First-principles data

compound	symmetry	case	measured	theory	remark	result
rhombohedral AuCoO2(10-10)	R-3m	8.3-Å-thick slab	-	DFT (r2SCAN)	-	surface energy σ 1.9 J m-2
rock-salt niobium monocarbide	-	substitutional Cu impurity at the Nb site, 1 of 16 replaced	-	r²SCAN+SOC	-	substitution energy 4.8 eV
tetragonal Sc2NbSi2	P4/mbm	-	-	hybrid DFT (HSE06)	-	mean density of states in a window of roughly ±0.4 eV centred on EF 0.559 states/eV per atom
Ba3Mg2	P4/mmm	(101) surface, 4.2 Å film	-	HSE03	-	mean density of states in a window of roughly ±0.2 eV centred on EF 1.649 states/eV per atom
orthorhombic Lu2TiO5	Cmcm	-	-	hybrid DFT (HSE06)	-	a 4.003 Å; b lattice parameter 10.77 Å; lattice constant c 10.31 Å; crystallographic density Dx 7.136 g/cm^3; average distance from each atom to its closest neighbor 2.008 Å; minimum atomic pair distance r_min 1.845 Å
rhombohedral Sr3GeN3	R-3	-	-	PBEsol+D3(BJ)	-	calculated bandgap energy 0.3 eV
Ca2Pd4InSb3	P-4m2	neutral In-on-Sb antisite (4-fold site), 30-atom cell, from the pure elements	-	BEEF-vdW	doubtful: it includes the strain energy of another functional's geometry	formation enthalpy 0.0 eV
orthorhombic CaMoO3	-	-	-	HISS	-	mean density of states in a window of roughly ±0.4 eV centred on EF 0.203 states/eV per atom
tetragonal HfTe	I4_1md	-	-	DFT-LDA	-	calculated bandgap energy 0.0 eV
orthorhombic K7NbAs4	Pmn2_1	neutral vacant K site (3-fold site), periodic cell with 24 atoms	-	DFT (r2SCAN)	-	total magnetization of the cell 1 Bohr magnetons; largest atomic spin magnetic moment 0.177 Bohr magnetons
cubic Fr2LiYAt6	Fm-3m	substitutional S impurity at the At site, 1 of 24 replaced	-	mBEEF	-	calculated widest gap in the density of states around EF 3.140 eV; calculated energy gap between occupied and unoccupied states 0.000 eV
UB2O6	-	sheet	-	hybrid DFT (HSE06)	-	electron affinity (EA) 4.3 eV
chalcopyrite copper aluminium diselenide	I-42d	substitutional Ir impurity at the Cu site, 1 of 10 replaced	undoped CuAlSe2 (I-42d): band gap = 2.6 eV	DFT (PBEsol)	-	calculated widest gap in the density of states around EF 0.310 eV; calculated energy gap between occupied and unoccupied states 0.310 eV
tetragonal Ti2Rh4Ni2B	I4/mmm	substitutional vanadium impurity at the Ti site, 1 of 8 replaced	-	vdW-DF-C09	-	mean density of states in a window of roughly ±0.4 eV centred on EF 0.582 states/eV per atom
Ni2SnO4	Fd-3m	-	-	TM	doubtful: the cell isn't fully relaxed	calculated bandgap energy 0.0 eV
SbGaSe2Te	-	two-dimensional crystal	-	DFT (PBEsol)	doubtful	ionization potential (IP) 5.4 eV
n = 2 Ruddlesden–Popper Sr3Ti2O7	-	substitutional Mo impurity at the Sr site (12-fold site), 1 of 12 replaced	-	DFT (r2SCAN)	-	total magnetization of the cell 4 Bohr magnetons
tetragonal VIr2(001)	I4_1/amd	11.5-Å-thick slab	-	DFT (r2SCAN)	-	mean density of states in a window of roughly ±0.2 eV centred on EF 0.786 states/eV per atom; spin polarization near EF 26.65 %; largest atomic spin magnetic moment 1.084 Bohr magnetons
Al2AsBi	I-42d	(110) surface, 8.5 Å film	-	rev-vdW-DF2	-	electron affinity (EA) 4.2 eV
triclinic BiSb2GaTe6	P1	-	-	hybrid DFT (HSE06)	-	calculated bandgap energy 0.6 eV
tetragonal RaSr2F6	I4/mmm	-	-	DFT (r2SCAN)	-	calculated bandgap energy 6.6 eV
rhombohedral Mg3Ni5O8	R-3m	substitutional Cu impurity at the Ni site (site 1 of 3), 1 of 10 replaced	-	DFT (r2SCAN)	not the ground state	total magnetization of the cell 17 Bohr magnetons; largest atomic spin magnetic moment 1.674 Bohr magnetons
orthorhombic V3Ru(001)	Cmcm	6.3-Å-thick slab	-	r²SCAN+SOC	-	work function φ 4.7 eV
Ni2CuAl	I4/mmm	Pb substituting for Al, 1 in 8	-	N12	-	mean density of states in a window of roughly ±0.4 eV centred on EF 0.386 states/eV per atom
VAgAl2	P4/mmm	(110) surface, 5.8 Å film	-	DFT (r2SCAN)	doubtful	work function φ 4.3 eV
W2B3	Imm2	neutral W vacancy (8-fold site), 25-atom cell, B-rich	-	TM	doubtful: it includes the strain energy of another functional's geometry	formation enthalpy 3.2 eV
tetragonal Au4Ag5(110)	I4/mmm	6.1-Å-thick slab	-	WC	doubtful: the k-mesh, or the interpolation on it, may be too coarse	work function φ 4.7 eV
FeCoNi3	I4mm	(110) surface, 6.9 Å film	-	DFT-LDA	-	magnetic moment per atom 1.2 μB/atom
tetragonal germanium ditelluride (GeTe2)	I-42d	-	GeTe2 (amorphous): optical gap = 0.85 eV (film, as-deposited, 100 nm thick, Tauc plot)	hybrid DFT (HSE06)	-	calculated widest gap in the density of states around EF 0.317 eV; calculated energy gap between occupied and unoccupied states 0.317 eV
SrCuMnTe3	P21/m	(010) surface, 8.3 Å film	-	hybrid DFT (HSE06)	-	work function φ 4.8 eV
tetragonal Ba2IrBiN	P4/mmm	substitutional Pt impurity at the Ir site, 1 of 6 replaced	-	DFT (r2SCAN)	-	mean density of states in a window of roughly ±0.4 eV centred on EF 0.321 states/eV per atom
BaLa2O4	Fd-3m	Rb substituting for Ba, 1 in 4	-	DFT (r2SCAN)	doubtful: the moment doesn't fit the electron count, so bands are partly filled on this k-mesh	calculated widest gap in the density of states around EF 4.008 eV; calculated energy gap between occupied and unoccupied states 0.000 eV